Simulation summary

crystal  symmetry  system  functional  result  expt.
HgBaF4  R-3m  under 8 GPa pressure  GGA-PBEsol  atomic volume 15.5 Å³/atom  -
NiCo2Si6  P-3m1  +1.2% axial strain in the [0001] direction  GGA-PBE  average strain perpendicular to the loading direction -0.256 %  -
defect chalcopyrite cadmium aluminum sulfide  I-4  +2.4% biaxial strain parallel to (110), zero out-of-plane strain  PBE0@PBE  calculated direct gap E_g,dir 4.444 eV  unstrained CdAl2S4 (tetragonal, I-4): band gap = 4.2 eV (approximate)
Se  P3121  -1.6% biaxial strain in the (0001) plane  PBE+D3  calculated band-gap energy 0.41 eV  unstrained Se (hexagonal, P3121): band gap = 1.74 eV (300 K)